Simulation summary

zinc-blende silicon carbide, carbon divacancy, 3C polytype, charge +1, spin 1/2, about Cs symmetry, nucleus: Si with 3 C at 1.87 to 1.91 Å and 1 Si at 2.63 Å, with the most spin, mean of 2 alike
functional: r2SCAN on HSE06 geometries
Voronoi spin population of the atom: 0.225 electrons

amorphous In–Sb mixed oxide, In:Sb = 5:1 in at.%
functional: DD-RSH-CAM (Thomas-Fermi range)
remark: a learned potential made the glass; not checked against measurements; this method's gaps are too wide, to judge by measurements on In-Ga-Zn oxides; larger cells give narrower gaps
computed energy gap including band-tail states: 3.46 eV

Al(CH3)I2 adsorbed on Mo(111)
functional: detailed balance with unit sticking on r2SCAN+rVV10//rev-vdW-DF2
remark: the same calculation in rev-vdW-DF2 missed its lab check on binding energies
log10 k_des(200 °C) in s⁻¹: -29.3
log10 k_des(300 °C) in s⁻¹: -21.0
log10 k_des(400 °C) in s⁻¹: -15.3

gas-phase dissociative electron attachment e⁻ + AlF3(PMe3) → AlF2(PMe3)⁻ (as loosely held pieces) + F
functional: PBE0-D3(BJ)//ωB97X-D3(BJ)
remark: not checked against measurements
thermochemical reaction threshold ΔE(0 K): 5.80 eV

amorphous silicon oxycarbide with 9% C and no H (modelled as Si42C10O64), one triplet O2 molecule, at one cell's bottleneck, in a ring of 12 Si, 1 C and 11 O atoms, centred 2.94 Å from the nearest atom of the undisturbed glass, closest contact O to O 2.63 Å, at the transition state
functional: r2SCAN+rVV10
remark: the glass is a bond-switching model; the search can miss sites where the gas takes an electron or reacts; the barrier is only a lower bound for its path
maximum guest harmonic frequency in the frozen-host approximation: 1600 cm-1
2nd highest harmonic frequency of the guest (host atoms fixed): 160 cm-1
harmonic wavenumber ν̃ of the 3rd highest guest mode in a rigid glass matrix: 100 cm-1
4th highest harmonic frequency from the guest-only partial Hessian: 100 cm-1
5th highest harmonic frequency from the guest-only partial Hessian: 60 cm-1

gas-phase dissociative ionization e⁻ + GaF3(PMe3) → GaF2(PMe3)⁺ + F + 2 e⁻
functional: B2GP-PLYP-D3(BJ)//ωB97X-D3(BJ)
remark: not checked against measurements
thermochemical reaction threshold ΔE(0 K): 11.79 eV

gaseous HfI2, name: hafnium diiodide
functional: ωB97X-D3(BJ)
zero-point vibrational energy: 0.028 eV

Si(NHSiH3)(OH)2-NHSiH3 (solvent: water), before reaction begins at the bond denoted by the dash
functional: B3LYP-D4/C-PCM
Si–N distance to the leaving group: 1.708 Å

amorphous 2:3:1 indium-gallium-zinc oxide, O atom (bonded to 1 In, 2 Ga and 1 Zn; 3.23 Å from the defect) at interstitial H (charge +1; as a hydroxyl; nearest metals Ga at 2.6 Å, In at 2.6 Å, Ga at 2.7 Å, In at 2.8 Å and In at 3.0 Å)
functional: LAK on r2SCAN geometries
remark: such values missed their lab check; a learned potential made the glass
¹⁷O quadrupolar coupling constant C_Q: 3.89 MHz

gaseous Ni(EtCp)(OH), name: (ethylcyclopentadienyl)(hydroxo)nickel
functional: ωB97M-V//ωB97X-D3(BJ)
change in anion energy upon geometry optimization from the neutral structure: -0.31 eV

amorphous InGaZnO4, Ga atom (bonded to 4 O; 3.36 Å from the defect) at an O vacancy holding two H (charge 0; as two H on metals; the missing O was bonded to 3 In and 1 Ga; nearest metals Ga at 1.7 Å, In at 2.1 Å, In at 2.3 Å, In at 2.6 Å and Zn at 3.4 Å)
functional: DFT-r2SCAN
remark: not checked against measurements; a learned potential made the glass; with the core hole its sign may differ
Ga 1s BE shift (initial state only) vs. mean Ga BE of the defect-free film: -0.14 eV
ΔE_B(Ga 1s, initial state) with respect to the same site in the defect-free cell: -0.22 eV

Br substituting for one Pd atom at a depth of 4.5 Å in Pd(111)
functional: r2SCAN+rVV10 on rescaled rev-vdW-DF2 geometries
remark: the same calculation in rev-vdW-DF2 missed its lab check on pure metals
E_f(Br_Pd) vs. HBr(g) − 0.5 H2(g) and solid Pd: 1.60 eV

amorphous oxide of In and Ga in the atomic ratio 1:1, O atom (bonded to 4 In; 3.32 Å from the defect) at interstitial H (charge +1; as a hydroxyl; nearest metals Ga at 2.5 Å, Ga at 2.7 Å, In at 2.7 Å, In at 2.7 Å and Ga at 2.8 Å)
functional: DFT-r2SCAN
remark: not checked against measurements; a learned potential made the glass; without the cell's charged background, about 0.2 eV higher per unit of positive charge; with the core hole its sign may differ
O 1s BE shift (initial state only) vs. mean O BE of the defect-free film: 0.08 eV
ΔE_B(O 1s, initial state) with respect to the same site in the defect-free cell: 0.29 eV

Mg_Al substitutional defect at the (101) symmetric [010]-tilt grain boundary in θ-CuAl2, solute on the Al site 3.5 Å away from the interface plane, boundary area of 0.92 nm² per solute atom
functional: DFT-r2SCAN
remark: not checked against measurements; a lower structure of the clean boundary exists
segregation energy relative to a substitutional site in bulk CuAl2 (negative = favorable segregation): 0.07 eV

Hf substituting for In, with extra H, close to the interface of amorphous Al2O3 with bixbyite-type In2O3(001), in bixbyite In2O3, 3.7 Å from interface 1
functional: DFT-r2SCAN
remark: one site in one model; not checked against measurements
H binding energy E_b (vs. free atom, E_F at the bixbyite In2O3 VBM, positive = bound): 3.78 eV
E_b vs. free H atom (E_F = E_v + E_g/2 in bixbyite In2O3, > 0 if bound): 2.95 eV
E_bind(H) (isolated-atom reference, exothermic positive, E_F = E_CBM of bixbyite In2O3): 2.11 eV

clean α-Al2O3(0001) surface, Si atom (bonded to 2 C and 2 N) of intact adsorbed SiMe2(NMe2)2, surface coverage 0.73 nm⁻²
functional: PBEsol ΔSCF on r2SCAN+rVV10 geometries
remark: its lab check passed, but had no case like this; at best metastable, as a reacted form is lower
Si 2p3/2 binding energy (referenced to the vacuum level of the adsorbate-free surface, calibrated to one measured line): 107.41 eV